Hf4PtS8TeSe, sheet
functional: r²SCAN
remark: doubtful: the k-points may have missed a band edge, or a crossing of bands
electron affinity: 4.99 eV

ZrTi2N3 in P-3m1, trigonal
functional: LAK
density of states within about 0.2 eV of the Fermi level: 0.361 states/eV per atom

Cd2STe in R3m, rhombohedral
functional: r²SCAN
calculated band gap: 0.45 eV

Rb2K3Cl5 in C2/m, monoclinic, under biaxial strain of -1% in the (001) plane
functional: PBE0@PBE
calculated band gap: 7.29 eV

Sr2TiSnO6 in P4mm, tetragonal
functional: LDA
mean electron mass: 2.89 electron masses

TaWCo6 in P4/mmm, tetragonal, (001)-plane biaxial strain: -3.6%, cell clamped out of plane
functional: SevenNet-0 (machine-learned potential)
energy relative to the unstrained cell: 62.99 meV/atom
mean in-plane stress, positive in tension: -26.26 GPa

SrZn2Ge2 in I4/mmm, tetragonal, external pressure of 1 GPa
functional: BLYP
density of states within about 0.2 eV of the Fermi level: 0.247 states/eV per atom

silver nitrite (AgNO2) in Imm2, orthorhombic
functional: r2SCAN+D4
calculated smallest direct gap: 1.739 eV